With r2SCAN, we obtain for a Ga atom (bonded to 4 O; 3.80 Å from the defect) at an O vacancy holding two H (charge +2; as one H on metal and a hydroxyl; the missing O was bonded to 2 Ga and 1 Zn; nearest metals Ga at 1.8 Å, Ga at 2.1 Å, Zn at 2.5 Å, Ga at 2.9 Å and Ga at 3.1 Å) in amorphous Ga-Zn oxide (Ga:Zn = 5:1) (remark: such values missed their lab check; a learned potential made the glass) a C_Q (e²qQ/h) of ⁷¹Ga of -8.1 MHz and an electric field gradient asymmetry parameter of 0.57.